1. La2Zn4GeSi3 in P-4m2, #115: r2SCAN average volume per atom 19.1 Å^3/atom
2. CaY3S4 in I4/mmm, #139: r2SCAN N_3d(E_F) of Ca in states/(eV·Ca atom) 0.23, N_4d(E_F) of Y in states/(eV·Y atom) 0.70, N_3p(E_F) of S in states/(eV·S atom) 0.058
3. HgMn5Br12 in C2/m, #12: r2SCAN+U+rVV10 hole effective mass parallel to the layers 1.8 m_0, hole density-of-states effective mass 5.1 m_0, effective valence band density of states (300 K) 2.9e+20 cm^-3, VB1–VB2 splitting in the spin channel of the VBM 0.00 eV, separation of the valence-band edges of the two spin channels 0.00 eV
4. Na4CeY3Se8 in R-3m: r2SCAN+rVV10 electron effective mass for density of states calculations 1.1 m_0, conduction band effective density of states N_c at room temperature 3e+19 cm^-3, energy offset of the next same-spin conduction band 0.00 eV, hole density-of-states effective mass 20 m_0, effective valence band density of states (300 K) 2.2e+21 cm^-3, VB1–VB2 splitting in the spin channel of the VBM 1.53 eV
5. Y2Cu2Zn15 in R-3m: r2SCAN occupation n_4d per Y atom 3.0, E_F-referenced center of mass of the occupied Y 4d partial DOS -2.05 eV, occupation n_3d per Cu atom 9.8, E_F-referenced center of mass of the occupied Cu 3d partial DOS -2.99 eV, occupation n_3d per Zn atom 10, E_F-referenced center of mass of the occupied Zn 3d partial DOS -7.71 eV
6. Y2Rh6B in Fm-3m: r2SCAN N_4d(E_F) of Y in states/(eV·Y atom) 0.30, N_4d(E_F) of Rh in states/(eV·Rh atom) 0.71, N_2p(E_F) of B in states/(eV·B atom) 0.22
7. Li4Sr3As2P2 in Immm: r2SCAN E_f -1.12 eV atom⁻¹
8. HfGa3 in I4/mmm, #139: r2SCAN Drude plasma energy ħΩ_p 5.04 eV, √⟨v_F²⟩ 8.49 ×10⁵ m/s, interconnect figure of merit ρλ 17.9 ×10⁻¹⁶ Ω m², min. plasma freq. 3.94 eV, ω_p,max 5.51 eV, best-axis ρλ 15.3 ×10⁻¹⁶ Ω m²
9. manganese distannide in I4/mcm, #140: r2SCAN rigidity modulus 40.8 GPa, Young's modulus (Y) 98.5 GPa, Poisson's ratio (μ) 0.21, density 7.68 g/cm^3, bulk modulus 55.9 GPa, A^U 0.05
10. VWCr in I4mm, #107: r2SCAN mean Bader atomic volume of vanadium 10.5 Å3, mean Bader atomic volume of tungsten 17.9 Å3, mean Bader atomic volume of chromium 12.0 Å3
11. Y10PtAl3 in P63/mmc, #194: r2SCAN local magnetic moment on Al 0.03 Bohr magnetons
12. ScCo6Ge4Si2 in P6/mmm: r2SCAN Drude plasma energy ħΩ_p 3.44 eV, √⟨v_F²⟩ 4.05 ×10⁵ m/s, interconnect figure of merit ρλ 18.8 ×10⁻¹⁶ Ω m², min. plasma freq. 2.05 eV, ω_p,max 5.21 eV, best-axis ρλ 8.64 ×10⁻¹⁶ Ω m²